Simulation summary

[r2SCAN+rVV10] polar orthorhombic (Pca21) HfO2 with Lu on 3.12% of the cation sites and Ta on 3.12% of the cation sites, stress-free, one quasi-random Hf30LuTaO64 cell, uniform polarization reversal with the polar and spacer layers swapping roles (remark: another path to the same state is lower): volume per cation site (at the transition state) = 35.25 Å³, calculated band gap (at the transition state) = 4.67 eV
[r2SCAN+rVV10] wurtzite AlN with Zn on 12.5% of the cation sites and compensating vacancies on 4.17% of the N sites, stress-free, one Al42Zn6N46 SQS, most favourable unconstrained ferroelectric reversal path identified in a cell of 48 f.u.: volume per cation site (at the transition state) = 21.70 Å³, c/a ratio (at the transition state) = 1.618, calculated band gap (at the transition state) = 1.31 eV
[r2SCAN+rVV10] wurtzite AlN with Zn on 8.33% of the cation sites and Zr on 8.33% of the cation sites, (0001) film at -2% biaxial strain, one quasi-random Al40Zn4Zr4N48 cell: volume per cation site = 21.17 Å³, c/a ratio = 1.639, mean internal parameter u = 0.3785, mean in-plane stress (positive if tensile) = -9.0 GPa
[r2SCAN+rVV10] ZrO2 in the tetragonal P42/nmc structure with Ba replacing 3.12% of the cations, charge-balanced by vacancies on 1.56% of the O sites, epitaxial constraint: polar phase (111), biaxial strain -2%, orientation of lowest energy for this phase, 1 SQS, Zr31BaO63 (remark: the tetragonal cell is distorted, and is tetragonal only on average): volume per cation site = 33.97 Å³, mean in-plane stress (positive if tensile) = -2.0 GPa
[r2SCAN+rVV10] polar orthorhombic (Pca21) ZrO2 with Sr on 3.12% of the cation sites and compensating vacancies on 1.56% of the O sites, (111) film at -1% biaxial strain, one quasi-random Zr31SrO63 cell: volume per cation site = 33.76 Å³, mean polar displacement of the anions from their fluorite sites = 0.290 Å, mean in-plane stress (positive if tensile) = -3.7 GPa
[r2SCAN+rVV10] polar orthorhombic (Pca21) Hf0.5Zr0.5O2 with Ge on 6.25% of the cation sites, film orientation (001), biaxial strain 0%, one Hf15Zr15Ge2O64 SQS, switching path: uniform, via Pbcm, oxygen through the cation planes: volume per cation site (at the transition state) = 32.56 Å³, calculated band gap (at the transition state) = 4.05 eV
[r2SCAN+rVV10] wurtzite Al0.75Sc0.25N with Y on 8.33% of the cation sites, stress-free, one quasi-random Al32Sc12Y4N48 cell: volume per cation site = 23.49 Å³, c/a ratio = 1.532, mean internal parameter u = 0.3954
[r2SCAN+rVV10] ZrO2 (polar orthorhombic Pca2₁) doped with Ca on 3.12% of the cation sublattice and charge-balanced by vacancies on 1.56% of O sites, film orientation (001), biaxial strain -1%, one Zr31CaO63 SQS, switching path: uniform, via Pbcm, oxygen through the cation planes: volume per cation site (at the transition state) = 33.02 Å³, calculated band gap (at the transition state) = 3.74 eV
[r2SCAN+rVV10] tetragonal (P42/nmc) HfO2 with Gd on 12.5% of the cation sites and compensating vacancies on 3.12% of the O sites, stress-free, one quasi-random Hf28Gd4O62 cell (remark: the tetragonal cell is distorted, and is tetragonal only on average): volume per cation site = 33.62 Å³
[r2SCAN+rVV10] wurtzite-structure GaN containing 8.33 at.% magnesium and 8.33 at.% hafnium relative to total cations, stress-free, one Ga40Mg4Hf4N48 SQS, most favourable unconstrained ferroelectric reversal path identified in a cell of 48 f.u.: volume per cation site (at the transition state) = 23.96 Å³, c/a ratio (at the transition state) = 1.623, calculated band gap (at the transition state) = 2.06 eV
[r2SCAN+rVV10] La-doped wurtzite AlN with La on 33.3% of cation sites, ε = -2% (biaxial), (0001) film, Al32La16N48 SQS supercell, collective wurtzite-to-wurtzite inversion via the layered-hexagonal geometry: volume per cation site (at the transition state) = 28.76 Å³, c/a ratio (at the transition state) = 1.831, calculated band gap (at the transition state) = 1.55 eV
[r2SCAN+rVV10] Lu-doped wurtzite Ga0.75Sc0.25N with Lu on 8.33% of cation sites, zero stress, single Ga32Sc12Lu4N48 SQS, homogeneous polarization switching via the nonpolar h-BN-like phase: volume per cation site (at the transition state) = 23.82 Å³, c/a ratio (at the transition state) = 1.323, calculated band gap (at the transition state) = 1.85 eV
[r2SCAN+rVV10] zincblende GaN with 8.33% B cation substitution, σ = 0, single SQS configuration, Ga44B4N48: volume per cation site = 21.54 Å³
[r2SCAN+rVV10] HfO2 (polar orthorhombic, No. 29) doped with Sc on 6.25% of cation sites and F on 3.12% of anion sites, no applied stress, one quasirandom Hf30Sc2O62F2 supercell, single-domain homogeneous reversal, Pbcm-mediated, O crossing from one side of the cation planes to the other: volume per cation site (at the transition state) = 32.38 Å³, calculated band gap (at the transition state) = 4.83 eV
[r2SCAN+rVV10] Hf0.5Zr0.5O2 (polar orthorhombic Pca2₁) doped with Ba on 6.25% of the cation sublattice and charge-balanced by vacancies on 3.12% of O sites, film orientation (001), +2% biaxial strain, Hf15Zr15Ba2O62 simulation cell, one quasi-random structure: volume per cation site = 35.13 Å³, mean polar displacement of the anions from their fluorite sites = 0.265 Å, mean in-plane stress (positive if tensile) = 7.0 GPa
[r2SCAN+rVV10] polar orthorhombic (Pca21) ZrO2 with Co on 9.38% of the cation sites and compensating vacancies on 4.69% of the O sites, stress-free, one quasi-random Zr29Co3O61 cell: volume per cation site = 33.76 Å³, mean polar displacement of the anions from their fluorite sites = 0.246 Å, net spin moment of the cell (from a start with parallel spins) = 9 μB
[r2SCAN+rVV10] polar orthorhombic (Pca21) ZrO2 with Ce on 12.5% of the cation sites, film orientation (001), +2% biaxial strain, Zr28Ce4O64 simulation cell, one quasi-random structure: volume per cation site = 35.83 Å³, mean polar displacement of the anions from their fluorite sites = 0.241 Å, mean in-plane stress (positive if tensile) = 7.5 GPa
[r2SCAN+rVV10] tetragonal (P42/nmc) Hf0.5Zr0.5O2 with Si on 6.25% of the cation sites, clamped to the polar phase's (001) plane at -2% biaxial strain, in its own lowest orientation, one quasi-random Hf15Zr15Si2O64 cell (remark: the tetragonal cell is distorted, and is tetragonal only on average): volume per cation site = 33.31 Å³, mean in-plane stress (positive if tensile) = -1.1 GPa
[r2SCAN+rVV10] polar orthorhombic (Pca21) ZrO2 with Ti on 6.25% of the cation sites, (001) film at -2% biaxial strain, one quasi-random Zr30Ti2O64 cell, uniform polarization reversal through the tetragonal structure: volume per cation site (at the transition state) = 32.78 Å³, calculated band gap (at the transition state) = 3.56 eV
[r2SCAN+rVV10] Gd-doped wurtzite AlN with Gd on 33.3% of cation sites, (0001) film, εxx = εyy = 0%, single SQS cell (Al32Gd16N48), lowest unconstrained switching pathway found, 48 f.u. switched (remark: 4f levels left out): volume per cation site (at the transition state) = 25.84 Å³, c/a ratio (at the transition state) = 1.588, calculated band gap (at the transition state) = 2.90 eV
[r2SCAN+rVV10] Hf0.5Zr0.5O2 (polar orthorhombic Pca2₁) doped with Mg on 3.12% of the cation sublattice and charge-balanced by vacancies on 1.56% of O sites, unstressed, one Zr16Hf15MgO63 SQS, uniform polarization inversion, polar → tetragonal → reversed polar: volume per cation site (at the transition state) = 33.47 Å³, calculated band gap (at the transition state) = 4.45 eV
[r2SCAN+rVV10] polar Pca2₁ phase of ZrO2 with 12.5 cat.% Lu and 12.5 cat.% Nb, σ = 0, single SQS configuration, Zr24Lu4Nb4O64: volume per cation site = 33.90 Å³, mean polar displacement of the anions from their fluorite sites = 0.288 Å
[r2SCAN+rVV10] AlN, layered hexagonal, buckling suppressed by constraint, La dopant on 16.7% of cation sites, pinned to the wurtzite polymorph's (0001) surface mesh, biaxial in-plane strain of +2%, cation disorder from a single Al40La8N48 SQS: volume per cation site = 23.08 Å³, c/a ratio = 1.469, mean in-plane stress (positive if tensile) = -11.0 GPa
[r2SCAN+rVV10] ZrO2 in the tetragonal P42/nmc structure with Be replacing 6.25% of the cations, charge-balanced by vacancies on 3.12% of the O sites, σ = 0, single SQS configuration, Zr30Be2O62: volume per cation site = 33.23 Å³
[r2SCAN+rVV10] AlN, layered hexagonal, buckling suppressed by constraint, Cr dopant on 4.17% of cation sites, σ = 0, single SQS configuration, Al46Cr2N48: volume per cation site = 19.46 Å³, c/a ratio = 1.251, net spin moment of the cell (from a start with parallel spins) = 6 μB
[r2SCAN+rVV10] Hf0.5Zr0.5O2 (polar orthorhombic, Pca2_1) co-doped with Gd on 6.25% and Ce on 3.12% of cation sites, with charge-compensating vacancies on 1.56% of the O sublattice, σ = 0, single SQS configuration, Zr15Hf14Gd2CeO63: volume per cation site = 34.18 Å³, mean polar displacement of the anions from their fluorite sites = 0.262 Å
[r2SCAN+rVV10] tetragonal (P42/nmc) HfO2 with Ti on 12.5% of the cation sites, clamped to the polar phase's (111) plane at -2% biaxial strain, in its own lowest orientation, one quasi-random Hf28Ti4O64 cell (remark: the tetragonal cell is distorted, and is tetragonal only on average; the atoms moved further after the cell was relaxed, which leaves some stress): volume per cation site = 32.71 Å³, mean in-plane stress (positive if tensile) = -2.7 GPa
[r2SCAN+rVV10] tetragonal (P42/nmc) ZrO2 with La on 6.25% of the cation sites and Ta on 6.25% of the cation sites, stress-free, one quasi-random Zr28La2Ta2O64 cell: volume per cation site = 34.28 Å³
[r2SCAN+rVV10] Hf0.5Zr0.5O2 in the tetragonal P42/nmc structure with Y replacing 6.25% of the cations, charge-balanced by vacancies on 1.56% of the O sites, epitaxial constraint: polar phase (001), biaxial strain +3%, orientation of lowest energy for this phase, 1 SQS, Hf15Zr15Y2O63 (remark: the tetragonal cell is distorted, and is tetragonal only on average): volume per cation site = 35.64 Å³, mean in-plane stress (positive if tensile) = 6.2 GPa
[r2SCAN+rVV10] Hf0.5Zr0.5O2 (polar orthorhombic Pca2₁) doped with Sb on 6.25% of the cation sublattice and charge-balanced by vacancies on 1.56% of O sites, stress-free, one Hf15Zr15Sb2O63 SQS, most favourable unconstrained ferroelectric reversal path identified in a cell of 32 f.u.: volume per cation site (at the transition state) = 33.93 Å³, calculated band gap (at the transition state) = 3.12 eV
[r2SCAN+rVV10] monoclinic ZrO2, space group P21/c, doped with gadolinium (6.25% of cation sites) and containing 1.56% compensating oxygen vacancies, epitaxial constraint: polar phase (111), biaxial strain +2%, orientation of lowest energy for this phase, 1 SQS, Zr30Gd2O63: volume per cation site = 34.46 Å³, mean in-plane stress (positive if tensile) = -2.0 GPa
[r2SCAN+rVV10] polar orthorhombic (Pca21) HfO2 with Ce on 6.25% of the cation sites, (001) film, -1% biaxial strain, Hf30Ce2O64 SQS cell, homogeneous polarization switching with polar and spacer layers interchanged: volume per cation site (at the transition state) = 33.16 Å³, calculated band gap (at the transition state) = 2.71 eV